According to DFT-PBEsol, a neutral Cd-on-Na antisite defect (site 2 of 2) in SnCdNa2Cl6 in R3 (30-atom supercell, referenced to the pure elements) has an energy of formation of 3.26 eV.
According to DFT-PBEsol, a neutral Ru vacancy (site 2 of 2) in Ru2CoNiAl4 in P4/mmm (32-atom cell, from the pure elements) has an energy of formation of 1.41 eV.
According to DFT-PBEsol, a neutral Zn interstitial in barium silicide (BaSi2) in P6/mmm (36-atom supercell, Ba-rich conditions) has an energy of formation of 2.43 eV.
According to DFT-HSE06, a neutral C-on-S antisite defect in Y2CS in R-3m (28-atom supercell, referenced to the pure elements) (remark: doubtful: it includes the strain energy of another functional's geometry) has an energy of formation of 7.34 eV.